Compound, Symmetry, System, Method, Remark, Result
Sr3Cd2P4, C2/m, "(010) surface, 4.3 Å film", r²SCAN, -, surface energy 0.80 J/m²
orthorhombic ordered CsNa0.5Li0.5Te0.75Se0.25, Fmm2, -, GGA-PBEsol, -, hole mass (harmonic mean over directions) 0.813 m_e; shear modulus (Hill average) 8.52 GPa; Young's modulus (Hill average) 21.95 GPa; highest zone-centre vibration of the computed cell 260.4 cm⁻¹; energy of mixing from Cs2NaLiTe2 and Cs2NaLiSe2 in the P-4m2 structure 7.127 meV/atom; Poisson's ratio (Hill average) 0.289
monoclinic ordered In0.2Al0.8As0.6Sb0.4 (010) surface, Cm, 6.3 Å thick, MS-B86bl, doubtful: it includes the strain energy of another functional's geometry, surface energy 0.60 J/m²
YRu2AsP, Fmm2, -, HISS+SOC, -, calculated band gap 0.00 eV
tetragonal ordered Sc0.5In0.25Al0.25N, P4mm, -, r2SCAN+D3(BJ), -, mean electron effective mass 0.30 electron masses
tetragonal HfZr6In, P4/mmm, "neutral zirconium vacancy (V_{Zr}) (next to 4 In and 8 Zr), 32-atom cell, μi = μi(pure element)", r2SCAN+SOC, doubtful: it includes the strain energy of another functional's geometry, formation energy 1.76 eV
monoclinic KMnCl3, P21/m, -, MACE-MPA-0 (machine-learned potential), not the ground state, volume 32.3 Å³ per atom
trigonal RuNi, P3m1, -, HSEsol, -, density of states within about 0.2 eV of the Fermi level 0.667 states/eV per atom
rhombohedral Ag2Cu3 (10-11) surface, R-3m, 9.4 Å thick, MS-PBEl, -, density of states within about 0.2 eV of the Fermi level 0.281 states/eV per atom
orthorhombic NaCuCd4In2S8, Amm2, -, LDA, -, hole mass (harmonic mean over directions) 0.358 m_e
SrCa2Zn2Ga2, R-3m, -, GGA-PBEsol, -, volume 24.8 Å³ per atom
LiInI4O12, P-1, "sheet, 1 layer", rVV10, -, cleavage energy 0.69 J/m²
Au5Cu7, C2/m, "neutral Cu vacancy (site 1 of 4), 36-atom cell", r2SCAN+D3(BJ)-ATM+SOC, -, density of states within about 0.4 eV of the Fermi level 0.295 states/eV per atom
tetragonal InGa2As2Sb, I-4m2, "silicon incorporated on the gallium sublattice (Si_{Ga}), site fraction 1/10", TM, -, calculated gap between filled and empty levels 0.000 eV
orthorhombic NaHF2 (001) surface, Pnnm, 8.6 Å thick, GGA-PBEsol, -, ionization potential 7.97 eV
cubic MgTiNi4, F-43m, "cobalt incorporated on the nickel sublattice (Co_{Ni}), site fraction 1/16", r²SCAN, -, lattice constant a 6.667 Å; mean distance from the doped site to its 6 nearest neighbours 2.348 Å; change in volume per atom -0.179 %